InGaZnO4 with an amorphous structure, In atom (bonded to 6 O; 3.88 Å from the defect) at an O vacancy holding two H (charge +2; as one H on metal and a hydroxyl; the missing O was bonded to 1 Ga and 3 Zn; nearest metals Zn at 1.8 Å, Zn at 1.9 Å, Zn at 2.7 Å, Ga at 3.1 Å and In at 3.4 Å) | HSE06 on r2SCAN geometries (remark: such values missed their lab check, which had only other elements; a learned potential made the glass; the sign means little, as η is near 1) | C_Q (e²qQ/h) of ¹¹⁵In: 168 MHz
amorphous In-Ga-Zn oxide (In:Ga:Zn = 2:2:1), In atom (bonded to 5 O at 2.02 to 2.30 Å), defect-free, quenched sample 3 | r2SCAN with semicore states (remark: such values missed their lab check, which had only other elements; a learned potential made the glass) | C_Q (e²qQ/h) of ¹¹⁵In: -260 MHz
amorphous In-Ga-Zn-O (In:Ga:Zn = 5:1:6), In atom (bonded to 5 O at 2.07 to 2.20 Å), no defects, quench #1 | LAK on r2SCAN geometries (remark: such values missed their lab check, which had only other elements; a learned potential made the glass) | C_Q (e²qQ/h) of ¹¹⁵In: 176 MHz
amorphous In2O3, In atom (bonded to 4 O; 3.83 Å from the defect) at interstitial H (charge -1; as H on metal; nearest metals In at 1.8 Å, In at 2.0 Å, In at 2.5 Å, In at 3.3 Å and In at 3.7 Å) | r2SCAN (remark: such values missed their lab check, which had only other elements; a learned potential made the glass; usually not the lowest form at this charge) | C_Q (e²qQ/h) of ¹¹⁵In: -275 MHz | quadrupolar asymmetry: 0.83
amorphous In-Ga-Zn-O (In:Ga:Zn = 5:1:3), In atom (bonded to 6 O at 2.07 to 2.37 Å), no defects, quench #4 | r2SCAN with semicore states (remark: such values missed their lab check, which had only other elements; a learned potential made the glass) | C_Q (e²qQ/h) of ¹¹⁵In: 276 MHz
amorphous In-Ga oxide (In:Ga = 3:1), In atom (bonded to 6 O; 3.01 Å from the defect) at interstitial H (charge +1; as a hydroxyl; nearest metals In at 2.7 Å, In at 2.8 Å, In at 2.8 Å, In at 3.0 Å and In at 3.0 Å) | LAK on r2SCAN geometries (remark: such values missed their lab check, which had only other elements; a learned potential made the glass; includes a lasting rearrangement of the glass) | C_Q (e²qQ/h) of ¹¹⁵In: -170 MHz
amorphous In-Ga-Zn-O (In:Ga:Zn = 1:1:2), In atom (bonded to 6 O at 2.09 to 2.34 Å), no defects, quench #1 | LAK on r2SCAN geometries (remark: such values missed their lab check, which had only other elements; a learned potential made the glass) | C_Q (e²qQ/h) of ¹¹⁵In: -144 MHz
amorphous In-Ga-Zn-O (In:Ga:Zn = 3:1:2), In atom (bonded to 6 O; 3.98 Å from the defect) at interstitial H (charge -1; as a hydroxyl; nearest metals Ga at 2.4 Å, In at 2.6 Å, Zn at 2.7 Å, In at 2.7 Å and In at 2.9 Å) | r2SCAN (remark: such values missed their lab check, which had only other elements; a learned potential made the glass; metals trap two of the electrons, and in HSE06 such forms are almost never as stable as charge +1; includes a lasting rearrangement of the glass) | C_Q (e²qQ/h) of ¹¹⁵In: -139 MHz | quadrupolar asymmetry: 0.53
amorphous In-Ga-Zn-O (In:Ga:Zn = 2:1:2), In atom (bonded to 5 O; 2.64 Å from the defect) at interstitial H (charge +1; as a hydroxyl; nearest metals Zn at 2.5 Å, Zn at 2.5 Å, Zn at 2.5 Å, In at 2.6 Å and In at 2.7 Å) | LAK on r2SCAN geometries (remark: such values missed their lab check, which had only other elements; a learned potential made the glass; the structure isn't a minimum in HSE06) | C_Q (e²qQ/h) of ¹¹⁵In: 249 MHz
amorphous In-Zn oxide (In:Zn = 5:1), In atom (bonded to 6 O at 2.07 to 2.31 Å), defect-free, quenched sample 1 | HSE06 on r2SCAN geometries (remark: such values missed their lab check, which had only other elements; a learned potential made the glass) | C_Q (e²qQ/h) of ¹¹⁵In: 101 MHz
amorphous In-Ga-Zn-O (In:Ga:Zn = 4:2:3), In atom (bonded to 5 O at 2.09 to 2.24 Å), no defects, quench #5 | LAK on r2SCAN geometries (remark: such values missed their lab check, which had only other elements; a learned potential made the glass) | C_Q (e²qQ/h) of ¹¹⁵In: 161 MHz
amorphous In-Ga-Zn-O (In:Ga:Zn = 2:1:3), In atom (with a share of the trapped electrons; neighbours O at 2.05, 2.27, 2.29 and 2.58 Å; nearest metal Zn at 2.59 Å; 4.78 Å from the defect) at an O vacancy holding one H (charge -1; as H on metal; the missing O was bonded to 2 In and 2 Zn; nearest metals Zn at 1.9 Å, In at 1.9 Å, Zn at 2.3 Å, In at 2.6 Å and Zn at 3.7 Å) | LAK on r2SCAN geometries (remark: such values missed their lab check, which had only other elements; a learned potential made the glass; it may ionize in a larger cell; metals trap two of the electrons, and in HSE06 such forms are almost never as stable as charge +1) | C_Q (e²qQ/h) of ¹¹⁵In: -505 MHz | quadrupolar asymmetry: 0.43
amorphous In-Ga-Zn oxide (In:Ga:Zn = 2:1:1), In atom (bonded to 6 O; to 5 O without the defect; 2.99 Å from the defect) at interstitial H (charge -1; as H on metal; nearest metals Ga at 1.8 Å, In at 2.1 Å, Zn at 2.6 Å, Zn at 2.7 Å and In at 3.0 Å) | LAK on r2SCAN geometries (remark: such values missed their lab check, which had only other elements; a learned potential made the glass; usually not the lowest form at this charge) | C_Q (e²qQ/h) of ¹¹⁵In: 240 MHz
amorphous oxide of In and Zn in the atomic ratio 1:1, In atom (bonded to 6 O at 2.11 to 2.47 Å), no defects, quench #3 | LAK on r2SCAN geometries (remark: such values missed their lab check, which had only other elements; a learned potential made the glass) | C_Q (e²qQ/h) of ¹¹⁵In: 102 MHz
amorphous In-Ga-Zn-O (In:Ga:Zn = 1:1:4), In atom (with a share of the trapped electrons; neighbours O at 2.07, 2.15 and 2.42 Å; nearest metal Zn at 2.80 Å; 2.72 Å from the defect) at interstitial H (charge -1; as a hydroxyl; nearest metals Zn at 2.5 Å, Zn at 2.6 Å, In at 2.7 Å, In at 2.8 Å and Zn at 2.9 Å) | r2SCAN (remark: such values missed their lab check, which had only other elements; a learned potential made the glass; it may ionize in a larger cell; metals trap two of the electrons, and in HSE06 such forms are almost never as stable as charge +1) | C_Q (e²qQ/h) of ¹¹⁵In: -430 MHz | quadrupolar asymmetry: 0.57
amorphous In-Ga-Zn-O (In:Ga:Zn = 3:1:1), In atom (bonded to 6 O at 2.10 to 2.44 Å), no defects, quench #1 | r2SCAN with semicore states (remark: such values missed their lab check, which had only other elements; a learned potential made the glass) | C_Q (e²qQ/h) of ¹¹⁵In: 131 MHz
amorphous In-Ga-Zn-O (In:Ga:Zn = 1:2:1), In atom (bonded to 6 O; 3.63 Å from the defect) at an O vacancy holding one H (charge -1; as H on metal; the missing O was bonded to 3 Ga; nearest metals Ga at 1.4 Å, Zn at 2.0 Å, Ga at 2.3 Å, Zn at 3.0 Å and Ga at 3.2 Å) | LAK on r2SCAN geometries (remark: such values missed their lab check, which had only other elements; a learned potential made the glass; metals trap two of the electrons, and in HSE06 such forms are almost never as stable as charge +1; the sign means little, as η is near 1) | C_Q (e²qQ/h) of ¹¹⁵In: 192 MHz
amorphous oxide of In and Zn in the atomic ratio 2:1, In atom (bonded to 5 O at 2.04 to 2.24 Å) (the lower in coupling of 2 such), no defects, quench #2 | r2SCAN with semicore states (remark: such values missed their lab check, which had only other elements; a learned potential made the glass) | C_Q (e²qQ/h) of ¹¹⁵In: 116 MHz
amorphous In-Ga-Zn oxide (In:Ga:Zn = 4:1:1), In atom (bonded to 5 O at 2.08 to 2.17 Å) (the higher in coupling of 2 such), defect-free, quenched sample 2 | HSE06 on r2SCAN geometries (remark: such values missed their lab check, which had only other elements; a learned potential made the glass) | C_Q (e²qQ/h) of ¹¹⁵In: 281 MHz
amorphous In-Ga-Zn-O (In:Ga:Zn = 10:1:1), In atom (bonded to 6 O; 3.80 Å from the defect) at interstitial H (charge -1; as H on metal; nearest metals In at 1.8 Å, In at 1.9 Å, Ga at 3.1 Å, Ga at 3.3 Å and In at 3.3 Å) | r2SCAN (remark: such values missed their lab check, which had only other elements; a learned potential made the glass; usually not the lowest form at this charge; includes a lasting rearrangement of the glass) | C_Q (e²qQ/h) of ¹¹⁵In: 360 MHz | quadrupolar asymmetry: 0.80
amorphous In-Ga-Zn-O (In:Ga:Zn = 3:2:1), In atom (bonded to 5 O; 3.48 Å from the defect) at an O vacancy (charge 0; the missing O was bonded to 2 In and 2 Ga; nearest metals In at 2.1 Å, In at 2.1 Å, Ga at 2.1 Å, Ga at 2.4 Å and In at 3.5 Å) | LAK on r2SCAN geometries (remark: such values missed their lab check, which had only other elements; a learned potential made the glass) | C_Q (e²qQ/h) of ¹¹⁵In: -95 MHz
amorphous oxide of In and Ga in the atomic ratio 2:1, In atom (bonded to 5 O at 2.08 to 2.27 Å), no defects, quench #1 | HSE06 on r2SCAN geometries (remark: such values missed their lab check, which had only other elements; a learned potential made the glass) | C_Q (e²qQ/h) of ¹¹⁵In: 207 MHz
amorphous oxide of In and Zn in the atomic ratio 1:3, In atom (bonded to 6 O at 2.12 to 2.40 Å), no defects, quench #1 | LAK on r2SCAN geometries (remark: such values missed their lab check, which had only other elements; a learned potential made the glass) | C_Q (e²qQ/h) of ¹¹⁵In: -226 MHz